Compound  Space group  Case  Theory  Remark  Result
CdPTe3  C2/m, No. 12  [100] axis strained uniaxially by -1.5%  PBE+D3(BJ)  doubtful: the gap is so narrow that the bands may be inverted  hole mass (harmonic mean over directions) 0.417 m_e
magnesium cadmium mercury selenide (MgCdHgSe3)  P3m1, No. 156  -1.6% (11-20) biaxial strain  mBJ  -  hole mass (harmonic mean over directions) 0.350 m_e
lithium indium fluoride (Li3InF6)  Fm-3m, No. 225  -  GGA-PBEsol  doubtful  hole mass (harmonic mean over directions) 2.729 m_e
AlB3N4  Pmm2, No. 25  at p = 2 GPa  GFN1-xTB (tight binding)  doubtful  hole mass (harmonic mean over directions) 1.340 m_e
In2Ga3AlN6  P3m1  -  GGA-PBEsol  -  hole mass (harmonic mean over directions) 0.442 m_e
Sc2AlY3N6  P2/m  -  r²SCAN  -  hole mass (harmonic mean over directions) 0.397 m_e
K3SbCl6  Fm-3m, No. 225  -  r²SCAN  -  hole mass (harmonic mean over directions) 1.532 m_e
AgHgAsS3  Cc  -  LAK  -  hole mass (harmonic mean over directions) 1.054 m_e
Al2BN3  P63mc, No. 186  -  BLYP  -  hole mass (harmonic mean over directions) 0.738 m_e
ordered Si0.75Ge0.25O2  Pmmm, No. 47  -  r²SCAN  -  hole mass (harmonic mean over directions) 1.268 m_e
Na3LiS4  P-3m1  +1.2% biaxial strain in the (0001) plane  vdW-DF-cx  doubtful  hole mass (harmonic mean over directions) 1.220 m_e
ZnGeTi2O6  R3  -3% biaxial strain in the (0001) plane  mBJ  -  hole mass (harmonic mean over directions) 1.925 m_e
yttrium scandium indium nitride (Y2Sc2InN5)  R3m, No. 160  [0001] axis strained uniaxially by -2.25%  GGA-PBEsol  -  hole mass (harmonic mean over directions) 0.632 m_e; energy relative to the unstrained cell 6.600 meV/atom; uniaxial stress, positive in tension -7.061 GPa
ordered Mg0.5Zn0.5O  R-3m, No. 166  -1% (0001) biaxial strain  WC  -  hole mass (harmonic mean over directions) 1.022 m_e
Bi2Sb4Se6Te3  -  two-dimensional structure  GLLB-SC  -  hole mass (harmonic mean over directions) 0.964 m_e
GeSi7  Amm2  +1% biaxial strain in the (100) plane  optB86b-vdW  -  hole mass (harmonic mean over directions) 0.196 m_e